DFT results

| formula | system | functional | remark | result |
|---|---|---|---|---|
| surface step Co(CH₂CHCH₂)(CO)₃* + O* → Co(CH₂CHCH)(CO)₃* + OH* on the (0001) face of cobalt | - | optB88-vdW//rev-vdW-DF2 | this method puts whole depositions too far uphill; a ligand is bound by another atom than usual | reaction energy with each species adsorbed separately 0.01 eV |
| the reaction Ru(EtCp)(dmpd)* + O* → Ru(dmpd)* + cyclo[C(CH2CH3)CHCH(O)CHCH]* on Ru(10-11) | dmpd: 2,4-dimethylpentadienyl | r²SCAN+rVV10//rev-vdW-DF2 | this method puts whole depositions too far uphill | reaction energy with each species adsorbed separately -2.41 eV |
| amorphous Si2N2O with 1.7 NH2, 3.4 OH and 3.4 NH per nm² | etch step (*NH)(*O)Si(OH)2 + H2O(g) → (*NH)Si(OH)3 + *OH (H2O breaking the Si-O back bond, with a neighbouring group of the surface as the proton's relay; once the site has reacted with 1 H2O), at the Si that starts bonded to O at 1.62, O at 1.63, O at 1.66 and N at 1.71 Å, whose 1.66 Å bond breaks, 1.18 nm² cell | r²SCAN+rVV10 | not checked against measurements; its edge-sharing tetrahedra may be unusually reactive; one patch of a glass that a learned potential made; one site of one small amorphous model; the surface is metastable, as it has a lower form | energy of reaction (infinitely separated reactants to product) 0.31 eV |
| clean Pt(111) | reaction Me* → CH2* + H* (ligand's decomposition on a metal; following CH4 → Me* + H), 1.07 nm² surface cell | rev-vdW-DF2//r²SCAN+rVV10 | not checked against measurements; its electronic state is in doubt | E_rxn 0.19 eV |
| elementary step NiCl₂* + * → NiCl* + Cl* on Ni₂Al₃(10-11) with Al termination | - | rev-vdW-DF2 | this method puts whole depositions too far uphill | reaction energy with each species adsorbed separately -0.26 eV |
| IrH(PF₃)₄* → IrH(PF₃)₃* + PF₃* on CO-precovered Ir(111) (5.6 CO/nm²) | surface cell area 1.61 nm² | rev-vdW-DF2 | this method puts whole depositions too far uphill; an adsorbed state may be short-lived | reaction energy with each species adsorbed separately -2.73 eV |
| reaction Al(CH3CH(CH2)CH3)(Cp)* → Al(Cp)* + CH3CH(CH2)CH3* on Al/Cu-terminated η2-CuAl(001) (axes b < c < a) | - | r²SCAN+rVV10//rev-vdW-DF2 | this method puts whole depositions too far uphill | reaction energy with each species adsorbed separately 0.06 eV |
| surface step NH₃* + F* → NH₂* + HF* on the (100) face of rhodium | - | rev-vdW-DF2 | not checked against measurements | reaction energy with each species adsorbed separately 0.28 eV |
| otherwise unpassivated InN(10-10) surface | reaction SiH3* → SiH2* + H* (decomposition of an adsorbed fragment; the group's H moves to a surface N atom that is two bonds from its site, and its Si atom bonds to a surface In atom that is three or more bonds from its site) at two bonded surface atoms (In-H and N-SiH3), 1.61 nm² surface cell | HSE06-D3(BJ)//r²SCAN+rVV10 | not checked against measurements; other bonds change too; the product isn't quite the equation's | E_rxn 0.25 eV |
| the reaction NH3* + O* → NH2* + OH* on Al/Cu-terminated θ-CuAl2(101) | - | rev-vdW-DF2 | not checked against measurements | reaction energy with each species adsorbed separately 0.38 eV |
| the reaction SiH4* → SiH3* + H* on Si-terminated Mo3Si(110) precovered with 17.7 Si per nm² | 1.35 nm² cell | optB88-vdW//rev-vdW-DF2 | not checked against measurements; the surface itself rearranges; the layer rearranges into a lower form than its reference; the search may have missed a lower arrangement of the layer | reaction energy with each species adsorbed separately -0.53 eV |
| reaction Hf(NH2)CpCl3* → HfCp(NH)Cl3* + H* on Hf/N-terminated HfN(100) | - | optB88-vdW//rev-vdW-DF2 | this method puts whole depositions too far uphill | reaction energy with each species adsorbed separately -0.82 eV |
| otherwise uncovered germanium (001) surface with 2×1 periodicity | reaction PH* → P* + H* (decomposition of an adsorbed fragment; the group's H moves to a surface Ge atom that is bonded to its site) bridging neighbouring atoms of two dimers in one row (Ge and Ge), 2.56 nm² surface cell | r²SCAN+rVV10 | not checked against measurements; other bonds change too; the surface rearranged as it relaxed | E_rxn 0.09 eV |
| CH₃CH₂NHCH₃* → CH₃CHNHCH₃* + H* on Co/Si-terminated CoSi₂(110) | - | r²SCAN+rVV10//rev-vdW-DF2 | not checked against measurements | reaction energy with each species adsorbed separately -0.28 eV |
| reaction Al(CH3CH(CH2)CH3)(N(CH3)2)* → Al(N(CH3)2)* + CH3CH(CH2)CH3* on Al-terminated D023-ZrAl3(110) | - | RPBE//rev-vdW-DF2 | this method puts whole depositions too far uphill | reaction energy with each species adsorbed separately 0.48 eV |
| the reaction MoI* + H* → Mo* + HI* on Mo/Si-terminated tetragonal MoSi2(110) | - | rev-vdW-DF2 | this method puts whole depositions too far uphill | reaction energy with each species adsorbed separately 1.76 eV |